{"formula": "CH2CNC/Ir(111)", "xc": "rev-vdW-DF2", "smallest bond length between C of the adsorbate and Ir of the surface [Å]": 1.98, "smallest bond length between N of the adsorbate and Ir of the surface [Å]": 2.21, "largest C-N bond length inside the adsorbate [Å]": 1.41, "adsorbate C–C bond length [Å]": 1.47, "largest C-H bond length inside the adsorbate [Å]": 1.10}